Simulation summary

## InGaZnO4 (amorphous, low density, 5.24 g/cm³), O atom (neighbours Ga at 2.05 Å (which has 5 O), In at 2.16 Å (5 O), In at 2.21 Å (4 O), In at 2.23 Å (5 O); 2.44 Å from the defect) at an O vacancy (charge 0; the missing O was bonded to 2 In and 1 Ga; nearest metals In at 2.4 Å, In at 2.5 Å, Ga at 3.1 Å, Ga at 3.4 Å and In at 3.5 Å)
HSE06 on r²SCAN geometries results
remark: such values missed their lab check; a learned potential made the glass
C_Q(¹⁷O): 1.13 MHz
asymmetry ηQ of the quadrupole coupling tensor: 0.58